compound; space group; case; method; surface energy σ [J m⁻²]
triclinic O₆Ti₂Zr; P1; (113̄) slab; r2SCAN; 1.21